Computed values

Calculations on the band of the scissor of CH2 bonded to C and S (one mode per cell) at the reacting site after the step EtSH → SEt* + H* (EtSH dissociates at a bond to H) on bare molybdenum (110) substrate (1.1 nm² cell) with PBEsol (remark: such values missed their lab check in r2SCAN+rVV10; the product may have lower forms) yield a wave number (harmonic) of 1381 cm⁻¹.
With RPBE-D3//r²SCAN+rVV10, we obtain for CHF3 on amorphous InGaZnO4 with 6.9 OH/nm² (coverage 0.86 per nm², intact) (remark: not checked against measurements; one small patch, and a learned potential made the glass; the surface is metastable, as it has a lower form) an E_slab+ads − E_slab − E_ads,free of -0.39 eV.
With HSE06 on r²SCAN geometries, we obtain for an O atom (of a hydroxyl; neighbours Ga at 1.93 Å (which has 4 O), In at 2.17 Å (6 O); H at 0.986 Å; 0.99 Å from the defect) at interstitial H (charge -1; as a hydroxyl; nearest metals Ga at 2.4 Å, In at 2.6 Å, Ga at 2.6 Å, In at 3.0 Å and Zn at 3.1 Å) in a-InGaZnO (In:Ga:Zn = 2:3:1) (remark: such values missed their lab check; a learned potential made the glass; metals trap two of the electrons, and in HSE06 such forms are almost never as stable as charge +1) a ¹⁷O quadrupolar coupling constant C_Q of 7.03 MHz and an EFG tensor asymmetry of 0.36.
Calculations on one impact of a neutral 15 eV He atom on adsorbate-free W(100) (incident along the normal, on a line that passes 0.19 Å from W 1.5 Å below the top and 0.21 Å from W 4.7 Å below the top, slab at 0 K, at the moment of the greatest force on the projectile) with RPBE on r²SCAN geometries (remark: not checked against measurements; one trajectory, not a mean) yield a PE vs. resting slab + distant projectile of 14.36 eV.
With transition-state theory on r²SCAN+rVV10 (no better than guessing on published processes), we obtain for the initial uptake of trimethylaluminium after the inhibitor (dimethylamino)trimethylsilane (100 Pa; a layer with a one-molecule gap in each cell wherever it stays) on bare W(110) surface relative to amorphous SiO2 with 4.1 OH nm⁻² (precursor at 10 Pa) (remark: this method missed its lab check on sticking probabilities; first steps on ideal surfaces, not a film's selectivity; one patch of a glass that a learned potential made; the slab has a lower form; this approach missed its lab check on selectivity; uptake on SiO2 is rough; uptake on W(110) may be too high) a log10 of the uptake rate ratio of W(110) to SiO2 at 150 °C of 2.6 and a log10 of the uptake rate ratio of W(110) to SiO2 at 250 °C of 3.3.
With r²SCAN on r²SCAN+rVV10 geometries, we obtain for a substrate-free HfO2 film with a thickness of 8 cation layers, cut parallel to the (101) plane of the polar Pca21 crystal (polar axis c, with 2 × (O replaced by 2 F) on each face per 36 Å² cell) (remark: not checked against measurements; includes the effect of the field from its faces' net charge; it may have no barrier to the lower form; only metastable) a slab excess energy over the bulk crystal and isolated HF and H2O at 0 K, divided by the combined area of both faces of -0.285 J m⁻², an energy above the monoclinic bulk (space group P21/c), with HF and H2O referenced to the free molecules at 0 K of -19.2 meV per cation and a formation energy of the F-substituted slab from the clean slab and HF with loss of H2O, per O replaced by 2 F (negative if favourable) of -2.707 eV.
Calculations on the antiphase boundary on (110) in AlAs (F-43m) (after sliding sideways from the ideal structure, under 2% compressive biaxial strain in the plane) with PBEsol on r²SCAN geometries (remark: not checked against measurements) yield a fault energy per unit area of 906 mJ/m².
With ωB97M-V//r²SCAN+rVV10, we obtain for HNCO adsorbed on the α-cristobalite SiO2 (101) surface (4.9 single silanols nm⁻²) (coverage 0.61 per nm², reacted: CH2NO2 (with OH from the surface, on Si)) (remark: the same calculation in r2SCAN+rVV10 missed its lab check; other products may be lower) an energy of reactive adsorption from the gas phase, negative for exothermic adsorption of -0.64 eV.